First-principles data

- NaAg2SbBr6 (R3), neutral Ag interstitial, 30-atom cell: r2SCAN meta-GGA theoretical largest gap near EF 1.087 eV, theoretical E_LUMO − E_HOMO 0.345 eV